r2SCAN+rVV10 gives the reaction Ru(EtCp)2 → C14H17Ru* + H* (by C-H scission; Ru(EtCp)2 = bis(ethylcyclopentadienyl)ruthenium) at a full inhibitor layer of aniline (bound by aniline → C6H6N* + ½ H2; 3.3 per nm²) on Ru(101̄0) (clean surface) (0.92 nm² surface unit cell) (remark: r2SCAN+rVV10's magnetism here may be an artefact; the inhibitors move aside, over an unknown barrier) a Bader charge of the reacting Ru atom at the transition state of 0.30 e, a Bader charge of the reacting C atom at the transition state of -0.17 e and a Bader charge of the reacting H atom at the transition state of -0.06 e.